Cs2KSnOF5 [I4mm] was studied in DFT-HSE06, where its elastic modulus C33 equals 43.39 GPa, its elastic modulus C44 equals 14.68 GPa, its polycrystalline Poisson's ratio ν (Hill average) equals 0.269, its vL (polycrystal) equals 3.385 km/s, its S-wave velocity of the polycrystalline material equals 1.903 km/s and its Debye temperature from elastic constants equals 231.5 K.

Within DFT-HSE06, Ba2SrAlO [P4/mmm] (at the lattice parameters of Ba2SrInO) is found to have an elastic modulus C33 of 60.24 GPa, an elastic modulus C44 of 27.39 GPa, a polycrystalline Poisson's ratio ν (Hill average) of 0.229, a vL (polycrystal) of 3.753 km/s, a S-wave velocity of the polycrystalline material of 2.224 km/s and a Debye temperature from elastic constants of 231.3 K.

Ba2SbBr [R-3m] was studied in PBEsol+D3(BJ), where its elastic modulus C33 equals 24.61 GPa, its elastic modulus C44 equals 28.48 GPa, its polycrystalline Poisson's ratio ν (Hill average) equals 0.276, its vL (polycrystal) equals 3.052 km/s, its S-wave velocity of the polycrystalline material equals 1.698 km/s and its Debye temperature from elastic constants equals 168.0 K.

TaZrSe2 [P63/mmc] was studied in DFT-PBEsol, where its elastic modulus C33 equals 334.3 GPa, its elastic modulus C44 equals 3.83 GPa and its polycrystalline Poisson's ratio ν (Hill average) equals 0.367.